Calculated properties

CH3C(C)C(CH2)CH2_ads on ruthenium (10-15); RPBE//rev-vdW-DF2 (remark: the same calculation in rev-vdW-DF2 missed its lab check); energy of formation from CH4(g) and H2(g) 5.89 eV
CCO adsorbed on Mo(110) precovered with 10.7 O per nm², 1.12 nm² cell; r2SCAN+rVV10//rev-vdW-DF2 (remark: the same calculation in rev-vdW-DF2 missed its lab check on clean surfaces; the layer has a lower arrangement that the search missed); reaction energy to form it from the gases CH4, H2O and H2 2.54 eV; change in adsorption energy relative to the clean surface (positive = weaker binding) 0.32 eV
N on O's site in amorphous InGaZnO4 of low density (4.75 g/cm³), at an O site originally bonded to Ga at 1.84 Å, In at 2.04 Å, In at 2.11 Å, Fermi level at the conduction band minimum, against ½N2 and ½O2; HISS (remark: a learned potential made the glass; not checked against measurements, and a related check on crystals missed; one site in one model); formation energy at charge +1 6.97 eV; formation energy at charge -1 3.84 eV
Rh(CO)2 adsorbed on Rh(111); r2SCAN+rVV10//rev-vdW-DF2 (remark: the same calculation in rev-vdW-DF2 missed its lab check; the slab's lower magnetic state isn't used); formation energy taking Rh(s), CH4(g), H2O(g) and H2(g) as the reference states 2.74 eV